Simulation summary

Formula; Symmetry; System; Method; Remark; Result
CSi₇(100); #12; 7.5 Å thick; r²SCAN; -; N(E) within ~0.2 eV of E_F 0.310 states/eV per atom
YGe₃; #63; -; LDA; -; N(E) within ~0.2 eV of E_F 0.316 states/eV per atom
InAuY; #189; -; r²SCAN; doubtful; N(E) within ~0.2 eV of E_F 0.333 states/eV per atom
CeSbTe; -; thin (001)-oriented layer, thickness of about 9 Å, with substitution of the outermost Te by S; GGA-PBEsol; -; "N(E) within ~0.2 eV of E_F 3.010 states/eV per atom; spin polarization near the Fermi level 88.66 %; largest local magnetic moment (spin contribution) 0.770 μ_B"
NiPd₆Co₂(100); #69; 5.7 Å thick; r²SCAN; -; "N(E) within ~0.2 eV of E_F 0.748 states/eV per atom; spin polarization near the Fermi level -56.72 %; largest local magnetic moment (spin contribution) 2.338 μ_B"
RuNiLaGe₂(100); #119; 10.2 Å thick; SOGGA; -; N(E) within ~0.2 eV of E_F 0.479 states/eV per atom
AlTi₂O₅(001); #63; 19.3 Å thick; HSE06; -; N(E) within ~0.2 eV of E_F 0.335 states/eV per atom
Zn₂Rh₂Mg; -; thin (100)-oriented layer, ~14 Å thick, indexed on the ordered crystal's axes, outermost Zn replaced by In; r²SCAN; -; N(E) within ~0.2 eV of E_F 0.369 states/eV per atom